A C atom (in a molecule with no bond to the surface; bonded to 3 H and N; one of 2 alike) of intact adsorbed SiMe3(NMe2) on a-SiO2 with OH coverage of 4.1 nm⁻² (at a coverage of 0.69/nm²) was studied in PBEsol ΔSCF on r2SCAN+rVV10 geometries (remark: its lab check passed, but had no case like this; one small patch, and a learned potential made the glass; the surface is metastable, as it has a lower form), where its C 1s core-level binding energy (CLBE, from the surface's pre-adsorption vacuum level, aligned to one measured peak) equals 291.28 eV.
A C atom (bonded to 2 O and C) of intact adsorbed EtCOOH on uncovered (0001) face of ruthenium (at a coverage of 0.99/nm²) was studied in RPBE ΔSCF on r2SCAN+rVV10 geometries (remark: its lab check passed, but had no case like this), where its C 1s XPS peak position on a Fermi-referenced binding-energy scale calibrated with one measured line equals 287.31 eV.